r2SCAN gives LaNiCuSi (P-6m2) a density of states within about 0.2 eV of the Fermi level of 0.714 states/eV per atom. LAK predicts that GaMnV (I4mm) (uniaxially strained by -0.75% along [001]) has a density of states within about 0.2 eV of the Fermi level of 0.915 states/eV per atom, a mean Fermi velocity of 2.563 10⁵ m/s, an energy relative to the unstrained cell of 0.503 meV/atom and a uniaxial stress, positive in tension of -1.334 GPa. LDA predicts that Ca2Mg3Pd (R-3m) (remark: doubtful) has a density of states within about 0.2 eV of the Fermi level of 0.565 states/eV per atom. PBEsol predicts that Nb5Ti (C2/m) has a density of states within about 0.2 eV of the Fermi level of 1.536 states/eV per atom, a shear modulus (Hill average) of 30.25 GPa, a Young's modulus (Hill average) of 85.63 GPa, a Poisson's ratio (Hill average) of 0.415, a longitudinal speed of sound in a polycrystal of 5.056 km/s and a transverse speed of sound in a polycrystal of 1.923 km/s. r2SCAN predicts that ScY2MgN (P4/mmm) has a density of states within about 0.2 eV of the Fermi level of 0.571 states/eV per atom, a Drude plasma energy (mean over directions) of 2.428 eV, a Drude plasma energy (in the basal plane) of 2.364 eV, a Drude plasma energy (along c) of 2.550 eV, a resistivity times mean free path, ρλ (mean over directions) of 25.26 10⁻¹⁶ Ω m² and a resistivity times mean free path, ρλ (in the basal plane) of 25.39 10⁻¹⁶ Ω m². r2SCAN predicts that ordered RhCd0.5Hg1.5 (Cmmm) (uniaxially strained by -3% along [010]) has a density of states within about 0.2 eV of the Fermi level of 0.360 states/eV per atom, an energy relative to the unstrained cell of 4.052 meV/atom and a uniaxial stress, positive in tension of -2.229 GPa. PBEsol gives ordered Sn0.25Si0.75 (Cmcm) (under biaxial strain of -2.25% in the (100) plane) a density of states within about 0.2 eV of the Fermi level of 0.215 states/eV per atom and a mean in-plane stress, positive in tension of -2.411 GPa. LDA predicts that Ta2NbCN2 (Pm) (+4.5% shear strain between [100] and [010]) has a density of states within about 0.2 eV of the Fermi level of 0.231 states/eV per atom. HSE06+D3(BJ) predicts that SnTlSe3 (P-31m) has a density of states within about 0.2 eV of the Fermi level of 0.051 states/eV per atom. r2SCAN predicts that Nb3ZrC2N2 (P4/mmm) (using the TiNb3C2N2 cell parameters) has a density of states within about 0.2 eV of the Fermi level of 0.346 states/eV per atom. rev-vdW-DF2 gives CuSr (R-3m) a density of states within about 0.2 eV of the Fermi level of 0.584 states/eV per atom. HSE06 predicts that SrRh2B2 (Fddd) has a density of states within about 0.2 eV of the Fermi level of 0.124 states/eV per atom. r2SCAN predicts that CdPtW (P4/nmm) (under biaxial strain of -3% in the (001) plane) has a density of states within about 0.2 eV of the Fermi level of 0.383 states/eV per atom, an energy relative to the unstrained cell of 39.38 meV/atom and a mean in-plane stress, positive in tension of -12.93 GPa. LDA gives Sc3Se2S (Immm) (uniaxially strained by -1% along [001]) a density of states within about 0.2 eV of the Fermi level of 0.492 states/eV per atom, an energy relative to the unstrained cell of 0.636 meV/atom and a uniaxial stress, positive in tension of -1.052 GPa. r2SCAN predicts that SnCuSr (P6_3/mmc) (using the SrCuGe cell parameters) has a density of states within about 0.2 eV of the Fermi level of 0.594 states/eV per atom, a Drude plasma energy (mean over directions) of 5.070 eV, a Drude plasma energy (in the basal plane) of 6.151 eV, a Drude plasma energy (along c) of 1.198 eV, a resistivity times mean free path, ρλ (mean over directions) of 15.65 10⁻¹⁶ Ω m² and a resistivity times mean free path, ρλ (in the basal plane) of 10.99 10⁻¹⁶ Ω m². HSE06 predicts that W2NbTiN4 (Pmm2) has a density of states within about 0.2 eV of the Fermi level of 0.253 states/eV per atom.